Computed values

compound & space group & functional & a-axis length [Å] & c [Å] & theoretical density [g/cm³] & average distance from each atom to its closest neighbor [Å] \\
\hline
tetragonal Y2ScInO & P4/mmm & r2SCAN meta-GGA & 4.804 & 4.423 & 5.751 & 2.498 \\